Simulation summary

SiTeO4 (Cmmm); MACE-MPA-0+D3(BJ) (machine-learned potential); average volume per atom: 11 Å³/atom
AgCo₂Ni (#139); EAM (force field); average volume per atom: 13 Å³/atom